crystal  symmetry  case  theory  remark  result
C16H16N2S4  #2  -  HSE06+D3(BJ)  doubtful  m_h* (harmonic average over directions) 5.106 m_e
Ta5Al  #12  at 6 GPa  r²SCAN  -  volume per atom 17 A^3/atom
CdFeIr2  #225  -  HSE06  doubtful: it includes the strain energy of another functional's geometry  formation energy from the elements 0.0 eV atom⁻¹
ordered GeSe0.5Te0.5  -  2D form, +0.75% biaxial strain in its plane  LDA  doubtful  ionization potential (IP) 4.4 eV
La4RhAg2In  #166  -  rMS-RPBEl  -  mean density of states in a window of roughly ±0.2 eV centred on E_F 0.672 states/eV per atom
LuCoGa5  #123  -  HSE06  -  mean density of states in a window of roughly ±0.2 eV centred on E_F 0.208 states/eV per atom
Cu3VSe2Te2  #35  Cmm2 order  GGA-PBEsol  -  volume per atom 23 A^3/atom
CoPd3Sn4  #164  -  r²SCAN  doubtful  aggregate shear-wave velocity V_S 2.207 km s⁻¹; Debye characteristic temperature from elastic data 275.3 K